Computed values

amorphous InGaZnO4 of low density (4.75 g/cm³), Zn atom (bonded to 4 O at 1.88 to 2.27 Å), defect-free, quenched sample 5
functional: LAK on r²SCAN geometries
remark: such values missed their lab check; a learned potential made the glass
⁶⁷Zn NMR quadrupolar coupling parameter C_Q: -31.2 MHz

diamond cubic Si (Fd-3m), Pt on Si's site next to a vacancy of Si, in its lowest form at each charge
functional: DD-r²SCAN
algebraically smallest eigenvalue of Pij, the elastic dipole tensor, in the -2 charge state with EF at the valence-band edge (positive if the crystal expands): -39.5 eV
intermediate principal component of the defect elastic dipole in charge state -2, Fermi energy at the valence-band maximum, positive for a defect that expands the host: -17.6 eV
P1 in the -2 charge state for EF = Ev (elastic dipole principal values ordered P1 ≥ P2 ≥ P3, positive for dilatation of the crystal): -17.6 eV

aqueous [Cu(C4H13N3)(H2O)2]²⁺ ion, square pyramidal, doublet, ligand bound by 3 amine N; ligand, in any protonation state: diethylenetriamine
functional: ωB97M-V/SMD//B3LYP-D4 with no outer waters
HOMO level: -9.667 eV
lowest unoccupied MO energy (orbital may be spatially diffuse): -0.484 eV
continuum solvation energy: -814.0 kJ mol⁻¹
dipole moment about the center of mass: 5.54 D

first activated complex formed as HBr splits the indium–antimony bond of InCl2(H2O)-SbH2 (a cluster mimicking InSb) in aqueous solution, 3 further explicit waters, etchant at 1 mol/L, its parts already together, a path on which the metal first binds the new group; at this point: In-Br forms
functional: B3LYP-D4/C-PCM
indium–antimony separation along the bond to the leaving group: 2.785 Å
imag. freq. (abs. value): 39 cm⁻¹
internuclear distance of the nascent In–Br bond: 3.247 Å
attack angle relative to the bond to the leaving group: 84 degrees

CsCl-type ScIr, r2SCAN-relaxed structure
functional: r²SCAN + Boltzmann transport with a constant mean free path
remark: this method missed its lab check; the bands' parts of the mean Hall coefficient nearly cancel, so unequal scattering could change even its sign
apparent carrier density 1/(e·abs(⟨RH⟩)) at 295 K: 3.74 ×10²² cm⁻³
ratio of Hall mobility to mean free path (in nm) at 295 K: 0.561 cm2/V·s

Al-rich APB in CsCl-structure RhAl, boundary plane (1 0 0), APB vector 1/2[1 -1 1]
functional: PBEsol
remark: not checked against measurements
E_APB with the Al chemical potential fixed at its elemental value: 0.356 J/m²

gaseous Re(OH), name: hydroxorhenium
functional: ωB97M-V//ωB97X-D3(BJ)
remark: not checked against measurements
IE_v: 8.00 eV
AIE: 7.94 eV
vertical electron affinity (VEA): 0.49 eV
adiabatic electron affinity: 0.70 eV
anion vertical electron detachment energy (VEDE): 1.04 eV

amorphous SiO2 film surface with an areal OH density of 4.1/nm², reaction O-H* + SiMe3(NEt2) → O-SiMe3* + HNEt2 (SiMe3(NEt2) = (diethylamino)trimethylsilane), cell footprint 1.45 nm²
functional: optB88-vdW//r²SCAN+rVV10
remark: r2SCAN+rVV10 missed its lab check on barriers; one patch of a glass that a learned potential made; the adsorbed and transition states count from slightly different forms of the surface; the reference surface relaxed to a lower form; the slab has a lower form
ΔE‡ (from the adsorbed state): 0.33 eV

H loss from Ta(NH)Br* to give TaNBr* and H* on the N-terminated (10-11) facet of epsilon-TaN
functional: harmonic transition-state theory on r²SCAN+rVV10//rev-vdW-DF2
remark: the same calculation in rev-vdW-DF2 missed its lab check on barriers
lg(k_fwd/s⁻¹) at 200 °C: 5.2
lg(k_fwd/s⁻¹) at 300 °C: 6.6
lg(k_fwd/s⁻¹) at 400 °C: 7.5
base-10 logarithm of the per-site reverse rate constant in s⁻¹ at 300 °C and unit coverages: -0.1

MoCl3 adsorbed on Mo(111)
functional: rev-vdW-DF2
remark: this method missed its lab check on binding energies; some starts fell apart, so it may be short-lived
Gibbs free energy change on adsorption (harmonic) at 200 °C and 10 Pa: -5.75 eV
Gibbs free energy change on adsorption (harmonic) at 300 °C and 10 Pa: -5.46 eV
Gibbs free energy change on adsorption (harmonic) at 400 °C and 10 Pa: -5.17 eV

two-atom system of uncharged Cl and Ni in free space, lowest electronic state found, relative to the separated-atom limit
functional: scalar-relativistic PBE0
remark: not checked against measurements
interaction energy at a separation of 0.2 Å: 9022.3 eV
interaction energy at a separation of 0.25 Å: 5633.8 eV
interaction energy at a separation of 0.3 Å: 3664.0 eV
interaction energy at a separation of 0.35 Å: 2451.8 eV
interaction energy at a separation of 0.4 Å: 1700.7 eV
interaction energy at a separation of 0.45 Å: 1223.9 eV

gas-phase dissociation ZrCl4(PMe3)⁻ → ZrCl4⁻ + PMe3
functional: ωB97M-V//ωB97X-D3(BJ)
remark: not checked against measurements
reaction energy for dissociation at 0 K: 0.75 eV

gas-phase reaction Sn(vinyl)4 → SnH(vinyl)3 + C2H2
functional: transition-state theory on ωB97M-V//PBE0-D3(BJ)
remark: not checked against measurements
log10[k∞(200 °C)/s⁻¹]: -23.9
log10[k∞(300 °C)/s⁻¹]: -17.3
log10[k∞(400 °C)/s⁻¹]: -12.7

Al(N(CH3)2)2(Me-amd) adsorbed on Al-terminated RuAl(100), Me-amd: N,N'-dimethylacetamidinate
functional: detailed balance with unit sticking on r²SCAN+rVV10//rev-vdW-DF2
remark: the same calculation in rev-vdW-DF2 missed its lab check on binding energies
log10(kd/s⁻¹) for desorption at 200 °C: -7.1
log10(kd/s⁻¹) for desorption at 300 °C: -1.7
log10(kd/s⁻¹) for desorption at 400 °C: 2.1

Si3Ge (P-4m2) at a substitutional Sb doping level of 1.5×10²¹/cm³ (12.5% of Ge positions), ordered alloy phase, periodic dopants in the neutral charge state, undoped r2SCAN lattice vectors, spin-orbit effects omitted
functional: r²SCAN
remark: not checked against measurements
electron–dopant scattering potential (rms matrix element × cell volume) for states 1.14 Å⁻¹ apart and 0.20 eV from the band edge: 54 eV Å³

amorphous In-Zn-O with In:Zn = 1:5, Zn atom (bonded to 4 O; 3.31 Å from the defect) at an O vacancy (charge 0; the missing O was bonded to 1 In and 4 Zn; nearest metals Zn at 1.7 Å, Zn at 1.7 Å, In at 2.3 Å, Zn at 2.3 Å and Zn at 2.4 Å)
functional: r²SCAN
remark: such values missed their lab check; a learned potential made the glass; it may ionize in a larger cell
⁶⁷Zn NMR quadrupolar coupling parameter C_Q: 9.6 MHz
asymmetry parameter of the nuclear quadrupole interaction: 0.76

the reaction CH2C(C)C(C)CH* → CH2CC* + CHCC* on Ru(10-11)
functional: optB88-vdW//rev-vdW-DF2
remark: the same calculation in rev-vdW-DF2 missed its lab check
reaction barrier measured from the adsorbed reactant: 0.84 eV

c-BN, antimony substitutional on boron, q = +1, S = 1/2, n_def = 1 × 10²⁰ cm⁻³, no scattering by free electrons or holes
functional: PBEsol (partly with r²SCAN force constants) + T-matrix and Boltzmann transport
remark: the same calculation in r2SCAN missed its lab check on dopants that give free carriers; the defect's scattering is probably a little low; leaves out scattering by the defect's spin or reorientation; from a small supercell, whose images affect the defect strongly
decrease in the lattice contribution to the thermal conductivity at room temperature: 70 %
defect-induced thermal resistivity at room temperature: 2.7 m K/kW

amorphous silicon oxycarbide with 9% C and no H (modelled as Si42C10O64), one H2 molecule, at one cell's lowest site, centred 2.92 Å from the nearest atom of the undisturbed glass, closest contact H to O 2.63 Å
functional: rev-vdW-DF2 on r²SCAN+rVV10 geometries
remark: not checked against measurements; the glass is a bond-switching model
ΔE_sol (free gas → dissolved state, negative if exothermic): -0.13 eV

Al3Sc (Pm-3m, cubic), molybdenum substitutional on aluminum, chemical potentials bounded by the elemental phases or spontaneous vacancy formation, competing compounds not considered
functional: r²SCAN
remark: not checked against measurements
solution energy of Mo under Al-rich conditions, relative to bulk Mo: 0.84 eV
solution energy of Mo under Sc-rich conditions, relative to bulk Mo: 0.18 eV

HfO2/SiO2/Si0.5Ge0.5(001) (channel strained to Si), Si atom (bonded to 2 Si at 2.36 to 2.37 Å and 2 Ge at 2.40 Å; 7.4 Å into the Si0.5Ge0.5 from the Si0.5Ge0.5/SiO2 interface at the channel's lower face) in a stack
functional: PBEsol ΔSCF on HSE06 geometries
remark: atoms' shifts narrowly missed their lab check; one small model of the interface; the alloy is an ordered stand-in; the frozen core made Si's shifts 12% too large in test molecules
ΔBE(Si 2p) vs. the Si0.5Ge0.5 interior mean: 0.07 eV
initial-state contribution to the Si 2p core-level shift relative to the mean line inside the Si0.5Ge0.5: 0.05 eV
Si 2p final-state shift vs. the mean BE inside the Si0.5Ge0.5 layer: 0.02 eV

the gas-phase ion-pair formation e⁻ + IrCp(CO)(PH3) → IrCp(PH3)⁻ + CO⁺ + e⁻
functional: B2GP-PLYP-D3(BJ)//ωB97X-D3(BJ)
remark: not checked against measurements
0 K thermochemical limit for the reaction: 16.31 eV

gaseous Ir(C2H5)(CO)2
functional: ωB97X-D3(BJ)
permanent electric dipole moment (μ): 3.21 D

bare W(110), reaction pyrrole → NC4H4* + H* (by N-H scission), 1.13 nm² cell
functional: RPBE//r²SCAN+rVV10
remark: r2SCAN+rVV10 missed its lab check on barriers
ΔE‡ (from the adsorbed state): 1.03 eV
saddle-point energy relative to the isolated reactants: 0.02 eV

gas-phase fragmentation of IrCl2Br⁺ to Br⁺ and neutral IrCl2
functional: ωB97M-V//ωB97X-D3(BJ)
remark: not checked against measurements; a ground state's spin is unsure
reaction energy for dissociation at 0 K: 3.92 eV

elementary step CH4* + * → CH3* + H* on NbSi2(10-12) with Si termination
functional: harmonic transition-state theory on optB88-vdW//rev-vdW-DF2
remark: the same calculation in rev-vdW-DF2 missed its lab check on barriers; the surface itself rearranges
lg(k_fwd/s⁻¹) at 200 °C: -1.2
lg(k_fwd/s⁻¹) at 300 °C: 0.8
lg(k_fwd/s⁻¹) at 400 °C: 2.1
base-10 logarithm of the per-site reverse rate constant in s⁻¹ at 300 °C and unit coverages: 0.4
common logarithm of the reaction probability per molecule striking the surface from the gas at 300 °C: -10.4

amorphous In-Ga-Zn oxide (In:Ga:Zn = 1:3:6), Zn atom (bonded to 3 O at 1.83 to 2.01 Å), defect-free, quenched sample 1
functional: HSE06 on r²SCAN geometries
remark: such values missed their lab check; a learned potential made the glass
⁶⁷Zn NMR quadrupolar coupling parameter C_Q: 56.7 MHz

O-terminated TiN(111) (1 ML of O on the sites of the next N layer, with H on one third of the O atoms), Hf atom (bonded to 4 I, and to O of the surface) of intact adsorbed HfI4, adsorption density 1.08 nm⁻²
functional: r²SCAN ΔSCF on r²SCAN+rVV10 geometries
remark: not checked against measurements; an idealized termination; less sure for a transition metal in a compound
ΔBE(Hf 4f7/2) vs. Hf bonded to 4 I in gas-phase HfI4, after adding the work function Φ of the adsorbate-free surface: -3.15 eV
initial-state (IS) shift of the Hf 4f7/2 core-electron binding energy from that of Hf attached to 4 I in gaseous HfI4, corrected by adding the adsorbate-free surface's work function: -1.42 eV
core-hole screening part of ΔEB(Hf 4f7/2) relative to Hf coordinated by 4 I in HfI4(g), with the adsorbate-free work function Φ added: -1.73 eV

S substituting for Co at the B20 CoSi(001)/O-terminated α-quartz SiO2(0001) coincidence interface, substitutional at the Co site under greatest compression, 1.54 nm² per solute, 8:7 supercell matching, rotation 0°, in-plane strain in SiO2 of 2.9% and 1.8%
functional: r²SCAN
remark: not checked against measurements; an idealized interface, with no sites tried inside the SiO2; the partner has distorted; the host has moments that may be an artifact; the interface was relaxed in a higher electronic state; the solute relaxes over 1 Å off that site
E_seg relative to a substitutional site in bulk CoSi (negative if bound): -4.22 eV

amorphous Al2O3 film surface with an areal OH density of 7.2/nm², reaction O-H* + SiH3Me → O-SiH2Me* + H2 (SiH3Me = methylsilane), cell footprint 1.11 nm²
functional: r²SCAN+rVV10
remark: not checked against measurements; one patch of a glass that a learned potential made; the slab has a lower form
net reaction energy with reactants and products at infinite separation and the surface annealed: -0.80 eV

amorphous Al2O3 on amorphous InGaZn4O7, O atom (bonded to 4 Zn at 1.94 to 2.03 Å; 1.8 Å into the amorphous InGaZn4O7 from the interface) in a stack
functional: HSE06
remark: one small model of the interface
IAO partial charge on O in the ground state: -1.36 e

H-terminated InN(0001)-(2×2) with N adatoms, reaction In(CH3)3(g) + H* → In(CH3)2* + CH4(g) (exchange with a surface group; the molecule's C atom bonds to the surface group's H atom, and the rest of the molecule stays on the surface) at a surface N adatom, cell cross-section 1.30 nm² parallel to the surface
functional: rev-vdW-DF2//r²SCAN+rVV10
remark: not checked against measurements
transition-state energy relative to the adsorbed state: 0.99 eV
energy of the transition state above the separated reactants: 0.52 eV
Eb,rev referenced to the adsorbed products: 1.50 eV
energetic span of the reaction path, desorption included (largest rise from any state to a later one): 0.99 eV